Calculated properties

V_O at the 180° (100) domain wall in orthorhombic Pca2_1 HfO₂, tetragonal mode in phase across the wall, in-register polar layers, 0 charge state, defect position (0.25, 0.25, 0.25) in nonpolar parent cell units, O site of coordination number 4, one defect every 51 Å² of wall
functional: HSE06 on r2SCAN+rVV10 geometries
remark: not checked against measurements; the fixed cell favours places midway through a step
trapping energy of the defect at the domain wall, positive if attractive: 0.026 eV

Y_Hf–V_O pair at the 180° domain wall lying in the (110) plane of the polar o-phase (Pca2₁) of Hf₀.₅Zr₀.₅O₂, tetragonal pattern flipped across the wall, polar layers lined up, alternating cation planes stacked along c, complex in the +1 charge state occupying (0, 0, 0) and (0.25, -0.25, -0.25) of the nonpolar parent structure, 3-coordinated oxygen site, one complex every 74 Å² of wall
functional: r2SCAN+rVV10
remark: not checked against measurements; the defect changes its form as the wall passes; a layer can be half reversed, so the wall's places are only nominal; the wall slides freely from some places; the wall is held partway through a step, so it depends on the defects' spacing; uncorrected for its images' field, which can attract the wall
trapping energy of the defect at the domain wall, positive if attractive: 0.692 eV